Computed values

* N$_6$W$_5$Zr (space group C2/m): PBEsol average DOS within approximately ±0.4 eV of the Fermi level 0.423 states/eV per atom